- lanthanum tin telluride (LaSnTe$_{3}$) [P$\bar{3}$1m]: r2SCAN+D3(BJ) density 5.515 g/cm³, mean distance to the nearest neighbour 2.866 Å, lattice constant a 7.720 Å, lattice constant c 7.471 Å, mean distance from the Sn site to its 4 nearest neighbours 2.766 Å
- erbium nickel arsenide (ErNiAs) [F$\bar{4}$3m]: PET-OMat-S (machine-learned potential) lowest optical phonon at the zone centre (negative if imaginary) 172.7 cm⁻¹
- CGeSi$_{3}$ [C2/m], at 4 GPa: r2SCAN meta-GGA density of states within about 0.2 eV of the Fermi level 0.106 states/eV per atom
- AgIn$_{3}$N$_{2}$Se$_{2}$ [P$\bar{4}$m2]: r2SCAN meta-GGA formation energy -0.22 eV per atom
- Ta-Co-Al compound TaCo$_{2}$Al [Fm$\bar{3}$m]: PBEsol+DMFT largest lasting moment of a d shell in the paramagnet 0.482 μB, largest instantaneous moment of a d shell 1.450 μB, mass enhancement of the quasiparticles 1.860
- PbCd4SSe4 [R3m]: r2SCAN meta-GGA volume 23.6 Å³ per atom
- BaSbAs$_{2}$ [C2/m], at 1 GPa: PET-MAD-S 1.6 (machine-learned potential) volume 29.5 Å³ per atom
- Li14MnCuO9 [P3], +3% biaxial strain in the (0001) plane: r2SCAN+rVV10 (remark: doubtful: the cells may be in different spin or electronic states, so their differences needn't come from the stated change) magnetic moment 0.22 μB per atom